Task: estimate the GGA-PBE result for Ta3Nb (Fm-3m).
Answer: compression modulus 191 GPa

Task: estimate the r²SCAN result for CaSr2AsBr3 (P4/mmm, tetragonal).
Answer: compression modulus 34 GPa

Q: What does GGA-PBE give for Ag4Li4SO3 (Imm2, orthorhombic)?
A: The compression modulus is 53 GPa.

Task: estimate the MACE-MPA-0 (machine-learned potential) result for SnPb4Te2S3 (C2/m, monoclinic).
Answer: compression modulus 41 GPa

Q: What does PET-OMAD-S (machine-learned potential) give for Zr2HfCN2 (Imm2, orthorhombic)?
A: The compression modulus is 235 GPa.

Task: estimate the MACE-MPA-0 (machine-learned potential) result for B6N3AsP2 (P31m, trigonal).
Answer: compression modulus 200 GPa

Task: estimate the GGA-PBEsol result for ordered K1.5Na0.5SeO3 (P-3, trigonal).
Answer: compression modulus 30 GPa

Task: estimate the MACE-MPA-0 (machine-learned potential) result for ZrTa2Si6 (C222).
Answer: compression modulus 209 GPa

Q: What does GGA-PBE give for ScIn2N3 (Cmc21, orthorhombic)?
A: The compression modulus is 128 GPa.

Task: estimate the GGA-PBE result for ZnYCsTe3 (Cmcm, orthorhombic).
Answer: compression modulus 18 GPa

Task: estimate the MACE-MPA-0+D3(BJ) (machine-learned potential) result for ordered Ge0.5Sn0.25Si0.25O2 (Pm, monoclinic).
Answer: compression modulus 223 GPa

Q: What does MACE-MPA-0 (machine-learned potential) give for NiPt2Co4 (C2/m, monoclinic)?
A: The compression modulus is 220 GPa.

Task: estimate the PET-OMat-S (machine-learned potential) result for Ni3CoH4 (Pm-3m, cubic).
Answer: compression modulus 211 GPa

Q: What does GGA-PBEsol give for IrPtGeSi (Pmc21)?
A: The compression modulus is 202 GPa.

Task: estimate the PET-OMAD-S (machine-learned potential) result for TaNbVN3 (Amm2).
Answer: compression modulus 307 GPa

Q: What does PET-OMat-S (machine-learned potential) give for Al4ZnPd (I422, tetragonal)?
A: The compression modulus is 95 GPa.

Task: estimate the GGA-PBE result for PbZrHf2Ba4O12 (I4/mmm, tetragonal).
Answer: compression modulus 140 GPa

Task: estimate the SevenNet-0 (machine-learned potential) result for YLaP2O8 (I-4m2, tetragonal).
Answer: compression modulus 117 GPa

Q: What does r²SCAN+D3(BJ) give for ordered Sc0.5In0.5N (R-3m, rhombohedral)?
A: The compression modulus is 205 GPa.

Q: What does MACE-MPA-0 (machine-learned potential) give for Mg5S4Te (R-3m)?
A: The compression modulus is 65 GPa.

Task: estimate the PET-OMat-S+D3(BJ) (machine-learned potential) result for ordered In0.2Ga0.8As0.4P0.6 (P1, triclinic).
Answer: compression modulus 71 GPa

Q: What does PET-MAD-S 1.6 (machine-learned potential) give for Zn5Ta4 (I4/mmm, tetragonal)?
A: The compression modulus is 139 GPa.

Task: estimate the PET-OMAD-S (machine-learned potential) result for Hg4ZnSe5 (R3m).
Answer: compression modulus 52 GPa

Q: What does SevenNet-0 (machine-learned potential) give for Al5Cu3Au2 (C2/m, monoclinic)?
A: The compression modulus is 119 GPa.

Task: estimate the SevenNet-0 (machine-learned potential) result for ordered Al0.75Ga0.25P0.875Sb0.125 (Cm, monoclinic).
Answer: compression modulus 78 GPa

Q: What does MACE-MPA-0+D3(BJ) (machine-learned potential) give for Hf3Se5S (P31m, trigonal)?
A: The compression modulus is 36 GPa.

Q: What does GGA-PBEsol give for CoMnV2 (P4/mmm, tetragonal)?
A: The compression modulus is 235 GPa.

Task: estimate the PET-OMAD-S (machine-learned potential) result for ZrNbCN (P3m1).
Answer: compression modulus 251 GPa

Task: estimate the PET-OMat-S (machine-learned potential) result for ordered NiGe0.5Si0.5 (Pmc21, orthorhombic).
Answer: compression modulus 148 GPa

Q: What does PET-OMAD-S (machine-learned potential) give for Sn2Hf3Ca3C2 (P-4m2, tetragonal)?
A: The compression modulus is 90 GPa.

Q: What does SevenNet-0 (machine-learned potential) give for ordered Ba0.5Sr0.5NbO3 (P4/mmm, tetragonal)?
A: The compression modulus is 170 GPa.

Q: What does MACE-MPA-0 (machine-learned potential) give for half-Heusler PdScSb?
A: The compression modulus is 96 GPa.